First-principles data

## (100)-oriented Si0.5Ge0.5 with a 2×1 surface whose dimer atoms each carry one Cl, etch step (*Ge)2GeCl2 → the surface without it + GeCl2(g) (GeCl2 leaving; once the site has reacted with 1 HCl), at the Ge that starts bonded to Cl at 2.17, Cl at 2.18, Ge at 2.45 and Ge at 2.46 Å, whose 2.45 Å bond breaks, whose 2.46 Å bond breaks, 1.22 nm² cell
transition-state theory on HSE06-D3(BJ)//r²SCAN+rVV10 with a ωB97M-V cluster correction results
remark: r2SCAN+rVV10 missed its lab check on barriers; includes the strain of a crowded layer; one random arrangement of the alloy; the products lie above the transition state
log₁₀[k(25 °C)/s⁻¹] for the barrier-crossing step: -15.0
log₁₀[k(250 °C)/s⁻¹] for the barrier-crossing step: -2.2
log₁₀[k(600 °C)/s⁻¹] for the barrier-crossing step: 4.6

## ZB ZnS containing 41.7% magnesium (cation basis), cell and ions relaxed to zero stress, single Zn28Mg20S48 SQS cell
r²SCAN+rVV10 results
remark: not checked against measurements
energy relative to the wurtzite phase: 2.0 meV per formula unit

## a single Ta adatom on Au(111)
r²SCAN+rVV10 results
remark: this method missed its lab check on barriers; the adatom is metastable, as it's lower once it enters or rearranges the surface
hopping barrier along the easiest diffusion direction: 0.070 eV
barrier for replacement of a surface-layer atom by the adatom (exchange process): 0.109 eV

## amorphous indium gallium zinc oxide with an atomic ratio of In:Ga:Zn = 2:1:3, Zn atom (bonded to 4 O; 4.00 Å from the defect) at an O vacancy (charge 0; the missing O was bonded to 1 In and 2 Zn; nearest metals Zn at 1.2 Å, In at 1.8 Å, Zn at 2.5 Å, Zn at 3.3 Å and Zn at 3.3 Å)
LAK on r²SCAN geometries results
remark: such values missed their lab check; a learned potential made the glass
QCC C_Q for Zn-67: -10.2 MHz

## normal Si–O bond near the SiO2/GaN interface on the (1-100) face, 1.3 Å into the amorphous SiO2 from interface 1, total charge 0, reaction: Si-O + HF → Si-F + H-O
DFT-r2SCAN results
remark: one path at one site in one model; not checked against measurements
initial-state energy on the reaction path, measured from the bare neutral site and isolated HF: -0.04 eV
apparent reaction barrier measured from the isolated neutral site and gaseous HF: 1.61 eV
EFS − E(site⁰) − E(HF, gas): 0.86 eV

## hydroxylated w-ZnO(10-10), 3.0 OH_t + 3.0 OH_b + 3.0 H2O per nm², Mo atom (in ClMoO2; bonded to 2 O and Cl, and to O of the surface) of reacted MoO2Cl2 (split into ClHMoO3 (with OH from the slab, with no bond to the surface) and Cl (on Zn)), surface coverage 0.75 nm⁻²
r²SCAN ΔSCF on r²SCAN+rVV10 geometries results
remark: not checked against measurements; other products may be lower; less sure for a transition metal in a compound
molybdenum 3d5/2 binding-energy shift due to initial-state effects, relative to Mo bonded to 2 O and 2 Cl in an isolated MoO2Cl2 molecule: -0.96 eV

## a single Ti adatom on V(110)
transition-state theory on RPBE with PBEsol's prefactor results
remark: the same calculation in r2SCAN+rVV10 missed its lab check on barriers; the slab's magnetism may be an artefact; only a scale, as the barrier is under 3 kT
single-path hopping rate in the second most favourable direction at 250 °C: 2.5e+11 s⁻¹
single-path hopping rate in the second most favourable direction at 400 °C: 4.5e+11 s⁻¹

## Ta at the Σ3 (112)[1-10] symmetric tilt grain boundary in fcc Rh, 1.41 solute atoms per nm²
DFT-PBEsol results
remark: the same calculation in r2SCAN missed its lab check; the solute's site lies off the boundary plane
most negative segregation energy among the sites, from the most stable site in bulk Rh (negative = attractive): 0.08 eV

## interstitial H near the pseudomorphic In0.5Ga0.5As/InP(001) interface, 3.1 Å into the In0.5Ga0.5As from interface 1, bonded to 1 As at charge +1, bonded to 1 Ga at charge -1, Fermi level at the VBM of In0.5Ga0.5As, against H2 molecules
HISS results
remark: one site in one model; not checked against measurements
formation energy of the defect with charge q = +1: 0.44 eV
formation energy of the defect with charge q = 0: 1.73 eV
formation energy of the defect with charge q = -1: 2.34 eV

## c-BN, missing B atom neighboring substitutional C on the B site, charge -1, spin 1/2, about Cs symmetry, nucleus: B with 4 N at 1.52 to 1.59 Å, 1.52 Å from the atom with the most spin, mean of 2 alike
r²SCAN on HSE06 geometries results
¹¹B quadrupolar coupling constant CQ: 0.52 MHz
integrated spin magnetization in the atom's Voronoi volume: -0.007 electrons

## CaF2 (Fm-3m), Ag migration by the interstitial mechanism, path: the lowest for long-range travel, charge +1
DFT-HSE06 results
remark: depends on the cell's size; an unconfirmed saddle; not checked against measurements
migration barrier: 2.03 eV
activation volume for migration (positive when the barrier increases with pressure): 12.7 Å³
biaxial strain sensitivity of the activation energy for migration, (001) plane, tension positive, signed minimum over orientations: -114 meV/%
strain derivative of the migration barrier for biaxial strain in the (001) plane (tensile positive), maximum over orientations: -65 meV/%
minimum strain derivative of the migration barrier over orientations, uniaxial stress along [110] (tensile strain positive): -116 meV/%
maximum strain derivative of the migration barrier over orientations, uniaxial stress along [110] (tensile strain positive): 82 meV/%

## (Sb, Li) co-doped TiO2 in the α-PbO2 structure (3 Sb and 1 Li on Ti sites per 16 f.u.), most stable configuration found, fully relaxed cell, C2 symmetry
r²SCAN+rVV10 results
remark: not checked against measurements; the α-PbO2-type cell's phonons weren't tested
shortest crystallographic axis length: 4.564 Å
middle value of the three lattice constants: 4.941 Å
max(a, b, c): 5.533 Å
V_cell/Z: 31.19 Å³
largest atomic shift from an ideal position: 0.15 Å

## amorphous oxide of Ga and Zn in the atomic ratio 1:2, Ga atom (bonded to 5 O; 3.71 Å from the defect) at interstitial H (charge -1; as a hydroxyl; nearest metals Zn at 2.5 Å, Ga at 2.5 Å, Zn at 2.6 Å, Ga at 2.7 Å and Zn at 2.8 Å)
DFT-r2SCAN results
remark: not checked against measurements; a learned potential made the glass; it may ionize in a larger cell; metals trap two of the electrons, and in HSE06 such forms are almost never as stable as charge +1; without the cell's charged background, about 0.2 eV higher per unit of positive charge; with the core hole its sign may differ
initial-state Ga 1s core-level shift (CLS) from the mean Ga binding energy in the defect-free film: 0.06 eV
ΔEB(Ga 1s, initial state) with respect to the same site in the defect-free cell: 0.00 eV

## fcc Ag, v(Ag)-mediated Mo(Ag) diffusion, path: the lowest for long-range travel
DFT-PBEsol results
remark: a rival form or path lies close; this method missed its lab check
diffusion barrier at -1.5% volume change under isotropic (hydrostatic) strain: 1.155 eV
diffusion barrier at +1.5% volume change under isotropic (hydrostatic) strain: 1.090 eV
migration energy at -2% biaxial strain in the (111) plane for the most favorable orientation: 1.156 eV
migration energy at +2% biaxial strain in the (111) plane for the most favorable orientation: 1.033 eV
minimum hopping barrier among orientations at ε = -1% under uniaxial stress σ ∥ [100]: 1.094 eV
minimum hopping barrier among orientations at ε = +1% under uniaxial stress σ ∥ [100]: 1.055 eV

## the reaction cyclo[CH(SiI)CHCHCHCH]* → (Cp)* + SiI* on Si-terminated HfSi(210) (axes b < c < a)
RPBE//rev-vdW-DF2 results
remark: not checked against measurements
surface reaction energy ΔE, each adsorbate in its own cell: -0.29 eV

## exchange reaction SiH2(OCH3)2(g) + AlH3(g) → SiH3OCH3(g) + AlH2(CH3O)(g)
ωB97M-V//ωB97X-D3(BJ) results
κ_Eckart (highest TS, 100 °C): 1
κ_Eckart (highest TS, 200 °C): 1
κ_Eckart (highest TS, 300 °C): 1
κ_Eckart (highest TS, 400 °C): 1